{"compound": "non-crystalline TaHfZrSiOx (Ta:Hf:Zr:Si = 59:18:18:5)", "method": "r²SCAN", "remark": "a learned potential made the glass", "static dielectric constant": 17.7}
{"compound": "amorphous Zr50Si26La24 oxide", "method": "r2SCAN with HSE06's shift", "remark": "a learned potential made the glass", "calculated Tauc gap [eV]": 5.44, "refractive index at 633 nm": 1.961}
{"compound": "amorphous Sb22Ge12Si7Se59", "method": "r2SCAN with HSE06's shift", "remark": "a learned potential made the glass", "refractive index at 1550 nm": 2.887}
{"compound": "non-crystalline Sb–Te–Se (47 at.% Sb, 40 at.% Te and 13 at.% Se)", "method": "r2SCAN with HSE06's shift", "remark": "a learned potential made the glass; this method failed a lab check: Tauc gap, between like materials", "calculated Tauc gap [eV]": 0.571}
{"compound": "non-crystalline HfZrYOx (Hf:Zr:Y = 44:38:18)", "method": "r2SCAN+rVV10", "remark": "a learned potential made the glass", "density [g/cm³]": 7.226, "Young's modulus [GPa]": 145, "mean coordination of the cations": 6.55, "mean bond length [Å]": 2.160, "formation energy [eV/atom]": -3.74}
{"compound": "non-crystalline HfTaLaOx (Hf:Ta:La = 40:35:25)", "method": "r²SCAN", "remark": "a learned potential made the glass", "static dielectric constant": 20.6}
{"compound": "non-crystalline Ga–Ge–Se (14 at.% Ga, 38 at.% Ge and 48 at.% Se)", "method": "r2SCAN with HSE06's shift", "remark": "a learned potential made the glass; this method failed a lab check: Tauc gap, between like materials", "calculated Tauc gap [eV]": 0.898}
{"compound": "a-Fe–Co–Nb–B (52 at.% Fe, 13 at.% Co, 11 at.% Nb and 24 at.% B)", "method": "r²SCAN", "remark": "a learned potential made the glass", "density [g/cm³]": 7.572, "mean coordination": 12.0, "mean bond length [Å]": 2.496, "formation energy [eV/atom]": -0.0205}
{"compound": "non-crystalline Sn-doped In2O3 (7 cation % Sn)", "method": "r2SCAN with HSE06's shift", "remark": "a learned potential made the glass", "refractive index at 633 nm": 2.160}
{"compound": "non-crystalline As–Se–S (5 at.% As, 80 at.% Se and 15 at.% S)", "method": "r2SCAN with HSE06's shift", "remark": "a learned potential made the glass; this method failed a lab check: Tauc gap, between like materials", "calculated Tauc gap [eV]": 1.46}
{"compound": "a-Zr–Ti–Ta–Si (60 at.% Zr, 21 at.% Ti, 13 at.% Ta and 6 at.% Si)", "method": "r²SCAN", "remark": "a learned potential made the glass", "density [g/cm³]": 7.191, "mean coordination": 12.2, "mean bond length [Å]": 3.088, "formation energy [eV/atom]": 0.0336}
{"compound": "a-Co–Ta–Zr (70 at.% Co, 18 at.% Ta and 12 at.% Zr)", "method": "r²SCAN", "remark": "a learned potential made the glass", "density [g/cm³]": 10.53, "mean coordination": 12.3, "mean bond length [Å]": 2.668, "formation energy [eV/atom]": -0.00442}
{"compound": "non-crystalline Hf-Mg-O-N (cation ratio Hf:Mg = 84:16, N/(N+O) = 0.49)", "method": "r²SCAN", "remark": "a learned potential made the glass", "static dielectric constant": 24.9}
{"compound": "amorphous La54Zr39Si7 oxide", "method": "r²SCAN", "remark": "a learned potential made the glass", "static dielectric constant": 22.3}
{"compound": "non-crystalline (Zr0.66Hf0.34)O2", "method": "r²SCAN", "remark": "a learned potential made the glass", "static dielectric constant": 23.4}
{"compound": "non-crystalline Ga–Ag–Se (13 at.% Ga, 9 at.% Ag and 78 at.% Se)", "method": "r2SCAN+rVV10", "remark": "a learned potential made the glass", "density [g/cm³]": 4.898, "Young's modulus [GPa]": 21.3, "mean bond length [Å]": 2.479, "formation energy [eV/atom]": -0.133}
{"compound": "non-crystalline AlBNaSrOx (Al:B:Na:Sr = 53:28:14:5)", "method": "r2SCAN with HSE06's shift", "remark": "a learned potential made the glass", "calculated Tauc gap [eV]": 5.81, "refractive index at 633 nm": 1.562}
{"compound": "non-crystalline zinc germanium oxide (Ge/(Zn+Ge) = 0.23)", "method": "r²SCAN", "remark": "a learned potential made the glass", "static dielectric constant": 11.9}
{"compound": "non-crystalline AlTiBSiOx (Al:Ti:B:Si = 41:21:20:18)", "method": "r²SCAN", "remark": "a learned potential made the glass", "static dielectric constant": 7.62}
{"compound": "non-crystalline SnZnAlGaOx (Sn:Zn:Al:Ga = 48:26:20:6)", "method": "r²SCAN", "remark": "a learned potential made the glass", "static dielectric constant": 12.4}
{"compound": "non-crystalline GaSnOx (Ga:Sn = 74:26)", "method": "r2SCAN with HSE06's shift", "remark": "a learned potential made the glass", "refractive index at 633 nm": 1.966}
{"compound": "non-crystalline Si–As–Se (16 at.% Si, 45 at.% As and 39 at.% Se)", "method": "r2SCAN with HSE06's shift", "remark": "a learned potential made the glass; this method failed a lab check: Tauc gap, between like materials", "calculated Tauc gap [eV]": 1.54}
{"compound": "amorphous Zr95Hf5 oxide", "method": "r²SCAN", "remark": "a learned potential made the glass", "static dielectric constant": 23.5}
{"compound": "non-crystalline ZnGaInZrOx (Zn:Ga:In:Zr = 52:23:19:6)", "method": "r2SCAN with HSE06's shift", "remark": "a learned potential made the glass", "refractive index at 633 nm": 2.024}